{"formula": "Ta at the coincidence interface of Cu(111) with C-terminated 3C-SiC(-1-1-1)", "case": "most stable site, one solute atom per 0.72 nm², matched at 13:9 surface cells, rotated by 13.9°, SiC strained by -1.4% and -1.4%", "xc": "DFT (r2SCAN)", "remark": "an idealized interface, with no sites tried inside the SiC", "minimum Ta-C distance from the solute [Å]": 2.17, "minimum Ta-Cu distance from the solute [Å]": 2.57, "minimum Ta-Si distance from the solute [Å]": 2.71, "net Bader charge of the Ta solute [e]": 1.72, "m_Hirshfeld of the Ta solute [μ_B]": 0.00, "volume of the Voronoi polyhedron around the Ta solute [Å^3]": 11.6}